Computed values

[r2SCAN+rVV10] CaPdN (P4/mmm): net spin moment = 0.0 μB/atom
[r2SCAN] KLiZrF6 (F-43m): net spin moment = 0.0 μB/atom
[r2SCAN+rVV10] Na4ZnPCl3 (P-3m1): net spin moment = 0.0 μB/atom
[LDA] TaNbS4 (P-6m2): net spin moment = 0.0 μB/atom